DFT-r2SCAN predicts that the (1 0 0) surface plane of tetragonal Y5AuSe4 (No. 87) (18.1 Å film) has a work function of 2.78 eV.
DFT-r2SCAN gives the (11-20) surface of La2Pt3PdSn2 (P3m1) (6.9 Å film) a work function of 3.58 eV.
r2SCAN+SOC predicts that the (0 0 1) surface plane of tetragonal TaNb2 (No. 139) (14.8 Å film) has a work function of 3.62 eV.
DFT-r2SCAN gives the (001) surface of SrIr4In6 (I-42m) (5.0 Å film) a work function of 4.35 eV.
DFT-r2SCAN predicts that the (10-11) surface of GeSb2Te4 (R-3m) (7.3 Å film) has a work function of 4.62 eV.
N12 gives Cl substituting for S (next to 2 Mo and 1 W) in a sheet of WMoS2Se2 (1 in 12) (remark: doubtful) a work function of 3.39 eV.
HISS gives the (1 1 0) surface plane of tetragonal Sr3Mg2 (No. 123) (11.8 Å film) a work function of 2.76 eV.
DFT (LDA) predicts that the (1 0 0) surface plane of tetragonal CaIr2SiGe (No. 129) (8.3 Å film) has a work function of 4.39 eV.